{"compound": "Sr2MnCoO6", "space_group": "P4/mmm", "system": "-2.4% biaxial strain in the (100) plane", "method": "AM05", "calculated E_g [eV]": 0.00}